We ran ωB97M-V//ωB97X-D3(BJ) on gaseous PF2Cl (name: chlorodifluorophosphine) (remark: not checked against measurements) and found that its adiabatic IE is 10.69 eV, its adiabatic electron affinity is 0.57 eV and its vertical detachment energy of the anion is 3.31 eV.